Q: What does r2SCAN molecular dynamics give for a recoiling Si atom in Si (space group Fd-3m) (bonded to 4 Si, 144-atom cell at 0 K, kicked about 3° off [311], 32° from pointing at a bonded neighbour, on a line that passes 1.2 Å from the Si atom 2.0 Å ahead, one trajectory after a recoil of 11.9 eV)?
A: The E_kin of the PKA at 38.67 fs is 0.94 eV and the E_kin of the PKA at 55.06 fs is 0.59 eV.

Q: What does r2SCAN molecular dynamics give for a lattice Ge atom given an initial recoil energy in Ge (space group Fd-3m) (one simulation of a primary knock-on atom with 4 bonds to germanium, 0 K cell of 144 atoms, launched with 17.2 eV roughly 3° off [100] and 52° from head-on toward a bonded neighbor, launch line passing 1.9 Å from the germanium atom 1.5 Å ahead)?
A: The E_kin of the PKA at 59.53 fs is 6.57 eV, the E_kin of the PKA at 89.51 fs is 0.35 eV, the E_kin of the PKA at 133.52 fs is 0.05 eV, the E_kin of the PKA at 201.02 fs is 0.76 eV, the E_kin of the PKA at 297.63 fs is 0.27 eV and the E_kin of the PKA at 446.23 fs is 0.10 eV.

Task: estimate the r2SCAN molecular dynamics result for a lattice C atom given an initial recoil energy in C (space group Fd-3m) (PKA coordinated by 4 C, 184-atom supercell, 0 K, recoil direction [-1 -0.48 0.9], 16° from the direction to a bonded neighbor, impact parameter 0.4 Å with the C atom 1.5 Å ahead, single trajectory, PKA energy 56.3 eV).
Answer: E_kin of the PKA at 2.25 fs 38.53 eV, E_kin of the PKA at 3.45 fs 17.50 eV, E_kin of the PKA at 4.99 fs 13.19 eV, E_kin of the PKA at 7.17 fs 10.71 eV, E_kin of the PKA at 10.65 fs 6.49 eV and E_kin of the PKA at 16.53 fs 2.19 eV

Q: What does r2SCAN molecular dynamics give for a lattice Ge atom given an initial recoil energy in GeSi (space group F-43m) (PKA coordinated by 4 Si, 144-atom supercell, 0 K, recoil direction [0.32 -0.48 1], 26° from the direction to a bonded neighbor, impact parameter 1.1 Å with the Si atom 2.2 Å ahead, single trajectory, PKA energy 17.2 eV)?
A: The E_kin of the PKA at 59.49 fs is 3.05 eV, the E_kin of the PKA at 92 fs is 1.26 eV, the E_kin of the PKA at 131.75 fs is 0.18 eV, the E_kin of the PKA at 201.3 fs is 1.53 eV, the E_kin of the PKA at 295.7 fs is 0.40 eV and the E_kin of the PKA at 444.75 fs is 0.75 eV.